Simulation summary

Compound, Symmetry, Theory, Remark, Alloy formation enthalpy from the C2/m parent compounds VPO5 and TaPO5 [meV per atom]
TaVP2O10, Cm, WC, doubtful: it includes the strain energy of another functional's geometry, 11.43